Calculated properties

crystal & functional & remark & result \\
\hline
S-substitutional P in freestanding ML 2H-MoS$_2$ & hybrid DFT (HSE06) & not checked against measurements & formation energy when neutral (from black P and α-S) 2.08 eV \\
Ru on S's site in free-standing monolayer 2H-WS2 & rev-vdW-DF2 & a lower bound, as the guest's own compounds aren't counted; not checked against measurements & neutral defect formation energy under W-rich conditions, with μ_Ru referenced to hcp Ru 3.88 eV; neutral defect formation energy under S-rich conditions, with μ_Ru referenced to hcp Ru 5.12 eV \\
an adatom of Cr on free-standing monolayer 2H-WSe2 & rev-vdW-DF2 & not checked against measurements & formation enthalpy of the neutral defect with respect to bcc Cr 3.44 eV \\